Calculated properties

Task: estimate the PET-OMAD-S (machine-learned potential) result for In3PdPt2Zn3Zr3 (space group Imm2, no. 44).
Answer: bulk modulus K 128 GPa

Q: What does vdW-DF3-opt2 give for Ru2VZn (space group P4/mmm, no. 123)?
A: The bulk modulus K is 232 GPa.